Calculated properties

Calculations on the (20-25) surface of Ti2TaMo2 (R-3m) with r2SCAN meta-GGA yield a γ<sub>surf</sub> of 2.7 J/m2.
Calculations on a (221) slab of tetragonal Si<sub>2</sub>TaZr<sub>2</sub> (P4/mbm) with r2SCAN meta-GGA yield a γ<sub>surf</sub> of 2.4 J/m2.
With r2SCAN+rVV10, we obtain for a (131) slab of monoclinic AsSc<sub>3</sub>Te<sub>2</sub> (C2/m) a γ<sub>surf</sub> of 0.7 J/m2.
Calculations on a (11-20) slab of NiAs-type IrSb with r2SCAN meta-GGA yield a γ<sub>surf</sub> of 1.2 J/m2.
With r2SCAN meta-GGA, we obtain for a (20-1) slab of monoclinic N<sub>2</sub>Ti<sub>3</sub> (C2/m) a γ<sub>surf</sub> of 2.2 J/m2.
Calculations on the (103) surface of BaZn3Sn (I4mm) with r2SCAN meta-GGA yield a γ<sub>surf</sub> of 0.6 J/m2.
With r2SCAN meta-GGA, we obtain for a (02-21) slab of rhombohedral CoFe<sub>6</sub> (R-3m) a γ<sub>surf</sub> of 2.7 J/m2.
With r2SCAN meta-GGA, we obtain for the (001) surface of Cr2B (Fddd) a γ<sub>surf</sub> of 3.5 J/m2.
With r2SCAN meta-GGA, we obtain for the (01-18) surface of Sc4As3Se (R-3m) a γ<sub>surf</sub> of 0.7 J/m2.
With r2SCAN meta-GGA, we obtain for a (100) slab of cubic LiP<sub>15</sub>Tb<sub>16</sub> (Im-3m) a γ<sub>surf</sub> of 0.8 J/m2.
Calculations on a (110) slab of tetragonal As<sub>4</sub>MoTa<sub>4</sub> (I4/m) with r2SCAN meta-GGA yield a γ<sub>surf</sub> of 1.0 J/m2.
With r2SCAN+rVV10, we obtain for the (20-1) surface of Bi4As3S (Pm) a γ<sub>surf</sub> of 0.5 J/m2.
Calculations on a (001) slab of triclinic AsCu<sub>2</sub>O<sub>7</sub>V (P-1) with r2SCAN+U+rVV10 (remark: perhaps lowered by a distortion) yield a γ<sub>surf</sub> of 0.8 J/m2.
Calculations on a (10-11) slab of trigonal AgAs<sub>2</sub>CeZn (P3m1) with r2SCAN+rVV10 (remark: may be polar) yield a γ<sub>surf</sub> of 0.7 J/m2.
Calculations on a (3-1-21) slab of Chevrel-phase AgMo<sub>6</sub>S<sub>8</sub> with r2SCAN meta-GGA yield a γ<sub>surf</sub> of 0.6 J/m2.
Calculations on a (210) slab of cubic ReTa<sub>3</sub> (Fm-3m) with r2SCAN meta-GGA yield a γ<sub>surf</sub> of 3.2 J/m2.
With r2SCAN meta-GGA, we obtain for the (001) surface of LuNiRu (Imma) (no spin) a γ<sub>surf</sub> of 2.0 J/m2.
With r2SCAN+rVV10, we obtain for the (20-1) surface of Ga3W(NO2)4(NO3)16 (P1) (remark: perhaps lowered by a distortion) a γ<sub>surf</sub> of 0.2 J/m2.
With r2SCAN meta-GGA, we obtain for a (130) slab of orthorhombic Fe<sub>5</sub>Ti (Cmmm) a γ<sub>surf</sub> of 2.5 J/m2.
Calculations on a (103) slab of tetragonal BaCu<sub>2</sub>Se<sub>2</sub> (I4/mmm) with r2SCAN meta-GGA yield a γ<sub>surf</sub> of 0.4 J/m2.
Calculations on a (11-24) slab of hexagonal EuGeZn (P6<sub>3</sub>/mmc) with r2SCAN+rVV10 yield a γ<sub>surf</sub> of 1.2 J/m2.
With r2SCAN+rVV10, we obtain for the (10-17) surface of Ba3Y4O9 (R32) a γ<sub>surf</sub> of 1.2 J/m2.
Calculations on the (123) surface of MgBeSn2P4 (I-4) with r2SCAN+rVV10 (remark: may be polar) yield a γ<sub>surf</sub> of 1.1 J/m2.
Calculations on a (201) slab of tetragonal SiZr<sub>3</sub> (P4<sub>2</sub>/n) with DFT (PBEsol) yield a γ<sub>surf</sub> of 2.1 J/m2.